Simulation summary

compound; space group; case; functional; remark; result; observed
InN; #216; temperature: 300, grain: 20; Boltzmann equation in PET-MAD, on a structure that the potential relaxed and DFT didn't; -; "mean lattice thermal conductivity at 300 K by the Boltzmann equation in a learned potential 112.54 W/(m K); lattice thermal conductivity in its best direction at 300 K by the Boltzmann equation in a learned potential 112.54 W/(m K); lattice thermal conductivity in its worst direction at 300 K by the Boltzmann equation in a learned potential 112.54 W/(m K); ratio of the best direction's lattice thermal conductivity to the worst's at 300 K by the Boltzmann equation in a learned potential 1.00; mean lattice thermal conductivity with one isotope of each element at 300 K by the Boltzmann equation in a learned potential 113.63 W/(m K); mean width of the phonons, as a share of their frequency, at 300 K by the Boltzmann equation in a learned potential 0.20 %"; InN (wurtzite, P63mc): thermal conductivity 1 W/(cm K) (300 K)
Cs2ZnBr4; Pnma; -; r²SCAN+rVV10; -; "density 4.20 g/cm³; energy above competing phases -18 meV/atom; cohesive energy 2.99 eV/atom"; -
Sc2BeSe4; #62; -; HSE06; -; calculated band gap 2.23 eV; -
Li2H; #60; -; r²SCAN+rVV10; -; bulk modulus 18 GPa; -
ZnBeTe2; I-42d; -; r2SCAN; -; "density 5.38 g/cm³; energy above competing phases 7 meV/atom; cohesive energy 2.96 eV/atom"; -
GaGe2AsTe6; #146; -; HSE06; -; calculated least direct gap 1.12 eV; -
PtPd3Tl2Se6; #166; -; r²SCAN, without spin-orbit coupling, over all directions; -; electron effective mass 0.43 m_e; -
Sc6C2O2N; #12; -; r2SCAN; -; bulk modulus 153 GPa; -
Ca4O2F6; #65; -; r²SCAN+rVV10; -; calculated band gap 2.84 eV; -
WAl; P4/nmm; -; G0W0 from r²SCAN; -; "lifetime of electrons at 2 eV by G0W0 9.6 fs; inelastic mean free path of electrons at 2 eV by G0W0 5.2 nm; inelastic mean free path of electrons at 5 eV by G0W0 1.7 nm; lifetime of holes at 2 eV by G0W0 5.3 fs; inelastic mean free path of holes at 2 eV by G0W0 2.0 nm"; -
Sc4SbSeBr4; #164; (0001) slab; r2SCAN; -; surface energy 0.02 J/m2; -
PdAg2O2; #71; temperature: 300, bands: hse06, carriers: electrons, doping: 19; strained cells' stresses (r²SCAN+rVV10); -; longitudinal modulus, as AMSET was given it 145 GPa; -
InTbF4; #8; (010) slab; r2SCAN; -; surface energy 0.35 J/m2; -
CmTiMoO6; #33; -; r²SCAN+U; -; calculated least direct gap 1.28 eV; -
Zr2CoNiGeSb; R3m; -; r2SCAN; -; "density 7.71 g/cm³; energy above competing phases 7 meV/atom; cohesive energy 5.33 eV/atom"; -
AlFe2Ge2; #116; (113) slab; r2SCAN; -; surface energy 1.09 J/m2; -
TaGdON2; #33; (010) slab; r2SCAN; -; surface energy 1.42 J/m2; -
MgSc6S8; Fm-3m; -; r²SCAN, for the best-conducting or the mean polarisation; -; energy of the lowest plasmon for the best-conducting or the mean polarisation 2.05 eV; -
IrSc2Ra3O9; #164; -; HSE06; -; calculated band gap 1.35 eV; -
TiNa2Cl6; #164; -; r²SCAN+rVV10; -; "density 2.38 g/cm³; energy above competing phases 35 meV/atom; cohesive energy 3.66 eV/atom"; -
orthorhombic ZnGeN2; #33; temperature: 300, grain: 20; Boltzmann equation in r²SCAN; -; "mean lattice thermal conductivity at 300 K by the Boltzmann equation in r2SCAN 65.10 W/(m K); lattice thermal conductivity in its worst direction at 300 K by the Boltzmann equation in r2SCAN 62.43 W/(m K); ratio of the best direction's lattice thermal conductivity to the worst's at 300 K by the Boltzmann equation in r2SCAN 1.10; mean width of the phonons, as a share of their frequency, at 300 K by the Boltzmann equation in r2SCAN 0.72 %; share of the lattice thermal conductivity that is tunnelling between modes at 300 K by the Boltzmann equation in r2SCAN 0.30 %; mean lattice thermal conductivity in r2SCAN at 300 K in grains of 20 nm 6.8 W/(m K)"; -
chalcopyrite CuBSe2; -; -; r2SCAN; -; "density 5.70 g/cm³; energy above competing phases 42 meV/atom"; -
TaAcO4; #14; temperature: 300; r2SCAN; -; "lattice thermal conductivity in its best direction at 300 K by the Boltzmann equation in r2SCAN 1.37 W/(m K); mean lattice thermal conductivity with one isotope of each element at 300 K by the Boltzmann equation in r2SCAN 1.25 W/(m K); share of the heat-carrying phonons' scattering that is by four-phonon collisions at 300 K by the Boltzmann equation in r2SCAN 15.7 %; free path beyond which half of the heat is carried at 300 K by the Boltzmann equation in r2SCAN 7.7 nm; lattice thermal conductivity along a at 300 K by the Boltzmann equation in r2SCAN 1.08 W/(m K); lattice thermal conductivity along b at 300 K by the Boltzmann equation in r2SCAN 1.37 W/(m K)"; -
VB2O5; #5; -; r²SCAN+U; -; density 3.19 g/cm³; -
CuLi; #166; -; r2SCAN; -; magnetic moment 0.00 μB/atom; -
CuSmAsO; #129; -; r²SCAN+rVV10; -; bulk modulus 93 GPa; -
AlNaKRbH2F4; #131; -; r2SCAN; -; magnetic moment 0.00 μB/atom; -
ScAl5N5; P3m1; -; r2SCAN; -; calculated band gap 0.00 eV; -
TlCuO; I4/m; -; r²SCAN+U; -; "density 7.83 g/cm³; energy above competing phases 17 meV/atom"; -
Cu2MgGeTe4; I-42m; temperature: 300; Boltzmann equation in PET-MAD, on a structure that the potential relaxed and DFT didn't; -; "mean lattice thermal conductivity at 300 K by the Boltzmann equation in a learned potential 7.65 W/(m K); lattice thermal conductivity in its best direction at 300 K by the Boltzmann equation in a learned potential 7.84 W/(m K); lattice thermal conductivity in its worst direction at 300 K by the Boltzmann equation in a learned potential 7.27 W/(m K); ratio of the best direction's lattice thermal conductivity to the worst's at 300 K by the Boltzmann equation in a learned potential 1.08; mean lattice thermal conductivity with one isotope of each element at 300 K by the Boltzmann equation in a learned potential 7.83 W/(m K); mean width of the phonons, as a share of their frequency, at 300 K by the Boltzmann equation in a learned potential 1.16 %"; -
CdCu2O4; #88; -; r²SCAN+U; -; "shear modulus 56 GPa; Young's modulus 148 GPa"; -
Sn3MgGe4Te8; #160; -; r²SCAN+rVV10; without LO-TO splitting; highest zone-center phonon 178 cm-1; -